Q: What does r2SCAN+rVV10 give for the MgH2F4(110) surface (Fdd2, No. 43)?
A: The surface energy is 0.45 J/m2.

Task: estimate the DFT (r2SCAN) result for the LaNi(210) surface (Pm-3m, No. 221) (no spin) (remark: perhaps lowered by a distortion).
Answer: surface energy 0.86 J/m2

Q: What does DFT (r2SCAN) give for the BaAgAs(0001) surface (P6_3/mmc, No. 194)?
A: The surface energy is 0.81 J/m2.

Task: estimate the DFT (r2SCAN) result for the Cs2Li7Pt14(0001) surface (P-6, No. 174) (another cut).
Answer: surface energy 0.52 J/m2

Q: What does DFT (PBE) give for the CsFe2P2(001) surface (I4/mmm, No. 139) (no spin)?
A: The surface energy is 0.26 J/m2.

Q: What does r2SCAN+rVV10 give for the ThCr2Si2-type SrPd2Sb2(103) surface?
A: The surface energy is 0.70 J/m2.

Q: What does DFT (PBE) give for the cubic Laves phase YRh2(311) surface?
A: The surface energy is 1.76 J/m2.

Task: estimate the r2SCAN+rVV10 result for the Ni3Ag4Ge(0001) surface (P-3, No. 147) (no spin).
Answer: surface energy 1.21 J/m2